Computed values

| Crystal | Symmetry | Case | Theory | Result |
|---|---|---|---|---|
| PtAg2Cu3 | R3m | (11-20) surface, 5.4 Å film | r²SCAN | average distance from each atom to its closest neighbor 2.515 angstrom; film thickness (nucleus to nucleus) 4.316 angstrom; closest atom–atom distance 2.411 angstrom |
| cubic In₂La₆C | Fm3̄m | neutral native In interstitial, 36-atom cell | r²SCAN | maximum displacement of a host atom from its unrelaxed position 1.323 angstrom |